With r2SCAN meta-GGA, we obtain for an In atom (bonded to 6 O at 2.12 to 2.41 Å) in amorphous In-Ga-Zn-O (In:Ga:Zn = 5:1:3) (defect-free, quenched sample 3) (remark: such values missed their lab check, which had only other elements; a learned potential made the glass) a ¹¹⁵In NMR quadrupolar coupling parameter C_Q of 156 MHz and an EFG asymmetry parameter η of 0.79.
Calculations on Ta on In's site in zinc-blende InP [F-43m] (neutral, 2 unpaired electrons, 1e20 defects/cm³) with r2SCAN + T-matrix and Boltzmann transport (remark: this method missed its lab check; leaves out scattering by the defect's spin or reorientation) yield a lattice thermal conductivity at 300 K with defect scattering from the mass difference only of 34.4 W/m·K and a κ_lat at 300 K with the defect modeled as a pure force-constant perturbation of 41.9 W/m·K.
With transition-state theory on rev-vdW-DF2//r2SCAN+rVV10, we obtain for the reaction RuCp2 → Ru(C5H5)* + C5H5* (RuCp2 = bis(cyclopentadienyl)ruthenium) on amorphous Al2O3 surface bearing 7.2 OH groups per nm² (1.11 nm² cell, gas at 10 Pa) (remark: this method missed its lab check on sticking probabilities; a higher saddle may lie on the way; one patch of a glass that a learned potential made; the product can fall back, so it assumes a further step that takes 1 s; the saddle covers only part of the step; the saddle may be that of another motion; the slab has a lower form; with estimated vibrations) a lg(r_net / s⁻¹) per site, competing pathways excluded, T = 150 °C of -37.8, a lg(r_net / s⁻¹) per site, competing pathways excluded, T = 250 °C of -33.2, a lg(r_net / s⁻¹) per site, competing pathways excluded, T = 350 °C of -30.1 and a lg(r_net / s⁻¹) per site, competing pathways excluded, T = 450 °C of -27.8.
With r2SCAN+rVV10//rev-vdW-DF2, we obtain for Hf(NH2)I adsorbed on Hf/N-terminated HfN(100) (remark: the same calculation in rev-vdW-DF2 missed its lab check; the program warned about an electronic state) a formation energy (reference phases: Hf(s), HI(g), NH3(g), H2(g)) of -3.80 eV.